Computed values

PBE0@PBE run on In2Ga3AlP6 [Cm], uniaxial strain ∥ [010]: +3%, transverse dimensions constant finished: calculated smallest direct gap = 2.436 eV